DFT results

We ran DFT (PBEsol) on the band of the Ni-C stretch of C bonded to Ni and O (one mode per cell) at the reacting site after the step Ni(CO)4 → Ni(CO)3* + CO* on bare rhodium (111) substrate (1.0 nm² supercell) (remark: not checked against measurements; the product may have lower forms) and found that its infrared intensity (per cell, field normal to the surface) is 12 km/mol. When La on Hf's site next to interstitial H in HfZrO4 (Pc) (polar orthorhombic phase, Hf and Zr in alternate (001) planes, charge +1, spin 1/2, about C1 symmetry, nucleus: O with 2 Hf at 2.04 to 2.14 Å and 1 Zr at 2.15 Å, 4.55 Å from the atom with the most spin) is calculated with hybrid DFT (HSE06) (remark: a lower, rearranged state exists), the net p spin on the atom (in its PAW sphere) is 0.018 electrons. We ran DFT (r2SCAN) on CuAl2 (I4/mcm) (C16 structure, in tension along [001], other stresses relaxed) (remark: not checked against measurements; the functionals may not fail in the same way) and found that its engineering tensile strain at the peak stress is 6.2 %. When the reaction Si-O + HCl → Si-Cl + H-O of one molecule with one Si-O bond in amorphous SiO2 of low density (at one 1.62 Å bond picked as typical, with the attacked Si bonded to 4 O, and the leaving O to 2 Si at an angle of 129° to the bond) is calculated with PBE0-D3(BJ) on r2SCAN+rVV10 geometries (remark: not checked against measurements; the glass is a bond-switching model), the energy of the molecule beside the bond before it reacts (relative to the free gas and the empty glass) is -0.27 eV. When a Fe atom occupying a Si lattice site in 4H-SiC (hexagonal Si position in the 4H lattice, charge q = +2, 2 unpaired e⁻, free-carrier scattering omitted, defects at 1E20/cm3) is calculated with HSE06 (partly with r2SCAN force constants) + T-matrix and Boltzmann transport (remark: the same calculation in r2SCAN missed its lab check on dopants that give free carriers; the defect's scattering is probably a little low; leaves out scattering by the defect's spin or reorientation; from a small supercell, whose images affect the defect strongly), the mean phonon-defect scattering rate (2 THz) is 0.26 ns⁻¹, the mean phonon-defect scattering rate (3 THz) is 1.5 ns⁻¹, the mean phonon-defect scattering rate (4 THz) is 6.0 ns⁻¹, the mean phonon-defect scattering rate (6 THz) is 180 ns⁻¹, the mean phonon-defect scattering rate (8 THz) is 110 ns⁻¹ and the mean phonon-defect scattering rate (12 THz) is 100 ns⁻¹. When the step in which adsorbed MoF6 and adsorbed SiI3 react to give adsorbed MoF5 and adsorbed SiFI3 on Si-terminated Mo5Si3(110) is calculated with harmonic transition-state theory on optB88-vdW//rev-vdW-DF2 (remark: the same calculation in rev-vdW-DF2 missed its lab check on barriers; the path may rise further; a much lower path may exist; only an estimate, as no saddle converged; further bonds break past the saddle), the log10 of the forward rate constant in s⁻¹ (200 °C, per site at unit coverages) is 2.3, the log10 of the forward rate constant in s⁻¹ (300 °C, per site at unit coverages) is 4.2, the log10 of the forward rate constant in s⁻¹ (400 °C, per site at unit coverages) is 5.5 and the log10 of the backward rate constant in s⁻¹ (300 °C, per site at unit coverages) is 3.0. We ran DFT (r2SCAN) on an O atom (bonded to 2 Ga and 1 Zn; 2.93 Å from the defect) at interstitial H (charge -1; as a hydroxyl; nearest metals Zn at 2.4 Å, Ga at 2.5 Å, Ga at 2.6 Å, Zn at 2.6 Å and Ga at 2.9 Å) in amorphous gallium-zinc oxide (1:1 Ga:Zn) (remark: not checked against measurements; a learned potential made the glass; metals trap two of the electrons; without the cell's charged background, about 0.2 eV higher per unit of positive charge; with the core hole its sign may differ) and found that its initial-state O 1s binding-energy shift (relative to its element's mean in the defect-free film) is -0.03 eV and its initial-state O 1s binding-energy shift (relative to the same atom without the defect) is 0.18 eV. When a lone Mn ad-atom on Mo(211) is calculated with transition-state theory on PBEsol with r2SCAN+rVV10's prefactor (remark: the same calculation in r2SCAN+rVV10 missed its lab check on barriers; the prefactor is assumed, and may be tenfold off), the rate per path of exchange with a surface atom (25 °C) is 1e-11 s⁻¹, the rate per path of exchange with a surface atom (100 °C) is 5.3e-07 s⁻¹, the rate per path of exchange with a surface atom (250 °C) is 0.12 s⁻¹ and the rate per path of exchange with a surface atom (400 °C) is 120 s⁻¹.